Calculated properties

1. TiMoTe [I4/mmm]: r2SCAN E_f -0.25 eV atom⁻¹
2. TiC [P63/mmc], (10-10) surface: r2SCAN workfunction 4.51 eV [experiment: TiC (Fm-3m): work function 3.35 eV (thermionic emission)]
3. Ni3CoO6 [P-1]: r2SCAN elastic shear modulus 100 GPa, Young's modulus 262 GPa
4. Ta8SnBi [P4mm]: r2SCAN+rVV10 volume per atom 20.0 Å³/atom
5. PbZn6Pd7F42 [R-3]: r2SCAN0 (remark: the magnetic order is undecided) magnetization M 0.04 Bohr magnetons per atom
6. Ba3Ca4H12Br2 [P-6], Na on Ca's site: the study of a defect (r2SCAN, against HSE06's band edges) dopant formation energy ΔEf at EF = E_VBM + Eg/2 1.25 eV
7. Ni4Cu4Bi3Sb [Fm-3m]: r2SCAN bulk modulus B 107 GPa
8. Zn3Al4O9 [C2/c]: a calculation of effective masses (r2SCAN on HSE06's structure, without spin-orbit coupling) splitting between the top two valence bands at the VBM 0.14 eV
9. Mn4AlSi3N8 [P-4]: r2SCAN volume per atom 10.6 Å³/atom
10. In2Ti3O7 [P2_1/m]: rev-vdW-DF2 volume per atom 14.3 Å³/atom
11. LuNi3Cu2 [R3m], slab: large: r2SCAN energy of hydrogen adsorption with the regularized-restored SCAN (r²SCAN) functional -0.88 eV
12. Ca7Cu8NiO16 [Amm2]: HSE06 maximum local magnetic moment 1.72 μB, μ0M 0.00 T
13. Th7Co4Ge2Si7 [P2_1/m]: r2SCAN theoretical density 8.86 g/cm^3, decomposition energy (negative if stable) 57 meV atom⁻¹, crystal binding energy relative to isolated atoms 5.77 eV atom⁻¹, DOS(EF) 0.56 per eV per atom
14. Tl4In2Cr3HfTi2Se16 [C2]: r2SCAN volume per atom 27.2 Å³/atom
15. RbNa2Al4Hf6N13 [P-3m1]: r2SCAN+rVV10 elastic shear modulus 100 GPa, Young's modulus 248 GPa
16. Cs2Rb2PdTe2Cl2 [Cmmm]: r2SCAN+rVV10 calculated bandgap energy 1.03 eV
17. IrCu [R-3m]: r2SCAN (remark: the magnetic order is undecided) magnetization M 0.18 Bohr magnetons per atom
18. HfGe7Si4Se24 [P1]: r2SCAN+rVV10 E_f -0.43 eV atom⁻¹
19. ErRh3Ge2 [Imma]: r2SCAN E_f -0.88 eV atom⁻¹
20. ScMn6Sn6 [P6/mmm]: r2SCAN (remark: the magnetic order is undecided) magnetization M 0.00 Bohr magnetons per atom
21. Pb3CdRu4O14 [R-3m], (10-14) face: r2SCAN γ_surf 1.12 J/m^2
22. titanium dioxide [P321]: HSE06 calculated min. direct gap 4.06 eV [experiment: TiO2 (anatase, I41/amd): smallest direct gap 3.5 eV]
23. mercury(II) molybdate [C2/c], carriers: holes: HSE06 with spin-orbit coupling where it matters, averaged at 300 K, over all directions HSE06 mean hole effective mass mh* 1.57 mₑ
24. VMoAs22Te12Se24 [P1]: r2SCAN+rVV10 calculated bandgap energy 0.00 eV
25. SnSi23O48 [C2]: r2SCAN theoretical density 2.76 g/cm^3, crystal binding energy relative to isolated atoms 6.38 eV atom⁻¹
26. Nb4Mn3Fe [Im-3m], (111) face: r2SCAN γ_surf 2.54 J/m^2
27. RuPt [P4/mmm], (001) face: r2SCAN γ_surf 1.89 J/m^2
28. Pa2CuAu3 [Imm2]: r2SCAN bulk modulus B 135 GPa
29. Al17P18H3 [R3m]: r2SCAN volume per atom 19.7 Å³/atom
30. Ni2GeSe [Pmma]: r2SCAN+rVV10 volume per atom 14.3 Å³/atom
31. Cu3Ge2Ta2O12 [Pn-3]: r2SCAN+U calculated min. direct gap 2.35 eV, calculated band-gap energy (incl. SOC) 2.34 eV
32. Ag2HgGeSe3S [Cm], (11-2) surface: r2SCAN+rVV10 (remark: a learned potential puts a cut that couldn't be used 0.07 J/m² lower) electron affinity Eea calculated with a semilocal XC functional 5.21 eV, depth of the valence band maximum below the vacuum level in semilocal DFT 5.49 eV